Within rev-vdW-DF2, Li adatom on a free-standing 1H-TaS2 monolayer with a V_S2 column vacancy (top and bottom S of the same column missing) (at the energy maximum along the penetration reaction coordinate) is found to have an E_def of the sheet of 3.04 eV.

Within ωB97M-V/SMD//B3LYP-D4, the aqueous cleavage of the Ge-H bond of GeH2(GeH3)-H (a cluster model of germanium) by OH⁻ (3 further explicit waters, etchant at 1 mol/L, direct path with no adduct) (remark: this method missed its lab check; no saddle was found, so a constrained structure stands in for it) is found to have a Gibbs energy of the first transition state relative to the separated reactants (Ge-O forms, Ge-H breaks and H transfer, 25 °C) of 124.3 kJ/mol.

An In atom (neighbours O at 2.05, 2.07, 2.10, 2.13 and 2.22 Å; nearest metal Zn at 3.10 Å) in InGaZnO4 (amorphous, low density, 4.75 g/cm³) (pristine structure from quench run 4) was studied in r2SCAN ΔSCF (remark: not checked against measurements; a learned potential made the glass), where its XPS chemical shift ΔE_b of the In 3d level relative to its mean in the defect-free film equals -0.24 eV.

Within HSE06 on r2SCAN+rVV10 geometries, a 180° domain wall on the (010) plane of Pca2_1 HfO2 (under +2% biaxial strain in the plane perpendicular to the polar axis, tetragonal pattern retained, polar layers displaced by ½ unit cell) (remark: not checked against measurements) is found to have a computed VBM–CBM gap (of a single domain, on the supercell's k-mesh) of 6.11 eV, a computed VBM–CBM gap (with the walls, on the supercell's k-mesh) of 6.02 eV, a valence band edge relative to the single-domain value of 0.09 eV and a conduction band edge energy referenced to the single-domain conduction band edge of 0.01 eV.

The reaction [C4H9S]* + HfI4 → I* + [C4H9S]HfI3 at a full inhibitor layer of butanethiol (bound by BuSH → C4H9S* + ½ H2; 5.7 per nm²), less one molecule per cell, on clean (0001) surface of ruthenium (10 Pa gas pressure, 1.57 nm² cell) was studied in transition-state theory on rev-vdW-DF2//r2SCAN+rVV10 (remark: not checked against measurements; a lower path may exist; from a constrained structure, not a true saddle; the top may be a constrained point on the way into the layer; with estimated vibrations), where its E_a(from adsorbed state, 250 °C) in the Arrhenius rate law equals 1.92 eV, its lg(k/s⁻¹) for the reaction starting from the adsorbed state, 250 °C equals -5.7 and its log10 of the reactive sticking coefficient at 250 °C equals -18.4.

MoCl5 adsorbed on a full inhibitor layer of dichlorodimethylsilane (bound by SiMe2Cl2 → SiC2H6* + 2 Cl*; 2.0 per nm²), less one molecule per cell, on bare W(110) (1.48 nm² cell) was studied in r2SCAN+rVV10 (remark: the inhibitors move aside, over an unknown barrier), where its nearest-neighbour distance from the molecule's Cl to surface W equals 2.44 Å, its nearest-neighbour distance from the molecule's Mo to surface W equals 2.62 Å, its z-position of the precursor Mo relative to the top heavy atom of the undisturbed layer equals -1.4 Å and its net Bader charge of the adsorbed molecule equals -1.72 e.

Within DFT (r2SCAN), the recoil ejection of F from the surface of Cl-terminated Si(100)-(2×1) (initially one Cl per dimer atom) with 5.1 Cl atoms per nm² replaced by F (F coordinated to 1 Si of the surface, topmost atom 0.42 Å higher, F kicked straight out along the normal, lateral cell area 1.18 nm², 0 K) is found to have an initial length of the F–Si bond to the surface of 1.61 Å and a net atomic charge from Bader analysis of the F atom about to be kicked of -0.85 e.

A Ga atom (neighbours O at 1.83, 1.86 and 1.87 Å; nearest metal Zn at 2.77 Å; 1.63 Å from the defect) with the most spin in its sphere at an O vacancy (charge +1; the missing O was bonded to 3 Ga; nearest metals Ga at 1.6 Å, Ga at 1.9 Å, Ga at 2.2 Å, Zn at 3.4 Å and Ga at 3.5 Å) in a-GaZnO (Ga:Zn = 2:1) was studied in DFT (r2SCAN) (remark: a learned potential made the glass; this form is never the stable one in HSE06), where its s-channel spin population in the atom's projector augmented-wave sphere equals 0.068 electrons, its p-orbital spin population in the atom's PAW sphere equals 0.089 electrons and its d contribution to the atomic spin moment inside the PAW sphere equals 0.008 electrons.

Within r2SCAN-D4//ωB97X-D3(BJ), the gas-phase dissociative ionization e⁻ + 2-C5F8 → CF3CCCF2⁺ + CF3 + 2 e⁻ (parent molecule: octafluoro-2-pentyne) is found to have a 0 K thermochemical limit for the reaction of 11.79 eV.

Zr vacancy in Zr4Al3 (P6/mmm) was studied in DFT-PBEsol (remark: the same calculation in r2SCAN missed its lab check on diffusion in compounds; a lower path may exist), where its E_m in the basal plane equals 2.80 eV, its Q⊥c (formation plus migration), stoichiometric crystal at 300 °C equals 5.05 eV and its basal-plane migration barrier relative to the lowest metastable state on the path equals 1.37 eV.

Within RPBE//rev-vdW-DF2, a (10-11) slab of Ti5Si3 (P6_3/mcm, No. 193) (outer planes as cut: Si/Ti/TiSi/Ti at depths of 0.0/0.1/0.4/0.8 Å) (remark: not checked against measurements) is found to have a specific surface energy (at mid-range chemical potentials) of 2.10 J/m^2.

Within r2SCAN+rVV10, wz-AlN with Si and compensating vacancies on 6.25% and 2.08% of the cation lattice sites, respectively ((0001) film, in-plane biaxial strain -3%, a single quasi-random Al44Si3N48 configuration) (remark: not checked against measurements) is found to have an a-axis lattice parameter of 3.002 Å and a unit-cell edge c of 5.043 Å.

the surface reaction CH3N(CH2)CHCHN(CH2)CH3* → CH3N(CH2)CHCN(CH2)CH3* + H* on the Ni-terminated δ-Ni2Si(100) surface (axes b < a < c) was studied in harmonic transition-state theory on optB88-vdW//rev-vdW-DF2 (remark: the same calculation in rev-vdW-DF2 missed its lab check on barriers), where its log10 of the rate constant of the forward reaction in s⁻¹ at 200 °C equals 0.4, its log10 of the rate constant of the forward reaction in s⁻¹ at 300 °C equals 2.8, its log10 of the rate constant of the forward reaction in s⁻¹ at 400 °C equals 4.4 and its 300 °C reverse rate constant per site at unit coverages, log10(k/s⁻¹) equals 9.4.

Within DFT (r2SCAN), B migration by the vacancy mechanism in 4H-SiC (P63mc) (path: the lowest for long-range travel within one plane, on Si's site, paired with a vacancy of Si, charge -2) (remark: a rival form or path lies close; the pair may not be bound; the supercell may bias an open shell's anisotropy; not checked against measurements) is found to have a strain derivative of the migration barrier for biaxial strain in the (001) plane (tensile positive) of 57 meV/%, a min. dE_m/dε over orientations (uniaxial stress ∥ [100], tensile ε > 0) of -30 meV/% and a maximum strain derivative of the migration barrier over orientations, uniaxial stress along [100] (tensile strain positive) of 128 meV/%.

the isolated neutral Ga–Rh diatomic system (most stable electronic state found within the spin-unrestricted approach) was studied in scalar-relativistic r2SCAN (remark: spin-contaminated, so the true ground state's may differ), where its net number of unpaired electrons at 0.3 Å equals 0.00.

Within ωB97X-D3(BJ), gaseous Ru(EtCp) (name: (ethylcyclopentadienyl)ruthenium) is found to have a zero-point energy E_ZP of 3.801 eV.